Nb3Rh [No. 63]; DFT (r2SCAN); Debye characteristic temperature from elastic data 363.6 K
CoCuIn [No. 107]; HISS; Debye characteristic temperature from elastic data 338.1 K
Ni4Cu3In3 [No. 10]; DFT (PBEsol); Debye characteristic temperature from elastic data 273.0 K
LaPt2Ni [No. 123]; DFT (r2SCAN); Debye characteristic temperature from elastic data 246.4 K
AlTa2W8 [No. 12]; DFT (r2SCAN); Debye characteristic temperature from elastic data 333.8 K
Ru2Pd3Pt3 [No. 21]; DFT (PBEsol); Debye characteristic temperature from elastic data 367.1 K
Ba2Zn2Sn [C2/c]; DFT (PBEsol); Debye characteristic temperature from elastic data 164.9 K
MgTaCo2 [No. 225]; DFT (r2SCAN); Debye characteristic temperature from elastic data 435.6 K